First-principles data

Compound & Symmetry & Functional & Bulk modulus K [GPa] \\
\hline
Sc$_5$In$_7$Sn$_8$ & P4/m, #83 & r2SCAN meta-GGA & 65 \\